Simulation summary

Al1 Li2 Pt1 (F4̄3m, no. 216) by DFT-r2SCAN → shear modulus 41 GPa, Young's modulus 106 GPa
Hg1 Pb1 Te2 (Pnma, no. 62) by r2SCAN+rVV10 → shear modulus 12 GPa, Young's modulus 32 GPa
Ca4 Eu2 Mg3 (I4/mcm, no. 140) by DFT-PBE → shear modulus 9 GPa, Young's modulus 23 GPa
Be2 N2 Sr1 (I4/mcm, no. 140), no spin by DFT-r2SCAN → shear modulus 75 GPa, Young's modulus 184 GPa